Calculated properties

amorphous form of InGaZnO<sub>4</sub>, O atom (bonded to 2 In and 2 Ga; to 3 In and 2 Ga without the defect; 3.89 Å from the defect) at an O vacancy (charge +2; the missing O was bonded to 2 In, 1 Ga and 1 Zn; nearest metals In at 2.3 Å, Zn at 2.4 Å, In at 2.5 Å, Ga at 2.8 Å and Zn at 3.3 Å) by r2SCAN (remark: not checked against measurements; a learned potential made the glass; without the cell's charged background, about 0.2 eV higher per unit of positive charge; with the core hole its sign may differ) → O 1s binding energy shift in the initial-state approximation, relative to the O mean in the pristine film 0.17 eV, initial-state O 1s core-level binding energy shift relative to the same atom in the defect-free structure -0.28 eV
rearranged form of bare monoclinic HfO2(001), after replacing 0.9 O per nm² by S, 1.05 nm² slab cell by r2SCAN+rVV10 → valence band edge of the top half of the slab, referenced to the vacuum level -7.24 eV, lowest unoccupied state in the upper half of the slab, referenced to the vacuum level -3.35 eV